Calculated properties

Within DFT (r2SCAN), ScPtAs [P-62m] is found to have a mean atomic volume of 17 Å^3/atom. Within r2SCAN+rVV10, NiPtTe2 [P3m1, no. 156] is found to have a mean atomic volume of 22 Å^3/atom.